DFT results

a shorted capacitor of wurtzite Al0.67Sc0.33N (0001) between Mo(110) electrodes, 8 cation planes thick, ordered alloy with zigzag chains of the rarer cation, bcc Mo strained to fit the film, abrupt single-domain model, with Ru in place of the metal of the electrode's first plane at its top interface, polarized toward the top interface
functional: PBEsol on r²SCAN+rVV10 geometries
remark: not checked against measurements; an electrode reconstructed
top-interface electron Schottky barrier shift with respect to the unmodified interface: -0.09 eV